monoclinic hafnium oxide in P2₁/c, pair made of a substitutional Ba impurity at the Hf site and a substitutional Sn impurity at the Hf site (Ba_Hf–Sn_Hf), charge -1, spin 1/2, about C1 symmetry, nucleus: Hf with 7 O at 1.98 to 2.34 Å, 2.23 Å from the atom with the most spin by DFT-HSE06 -> net spin on the atom (in its Voronoi cell) -0.014 electrons, net s spin on the atom (in its PAW sphere) -0.001 electrons, net p spin on the atom (in its PAW sphere) -0.001 electrons, net d spin on the atom (in its PAW sphere) -0.013 electrons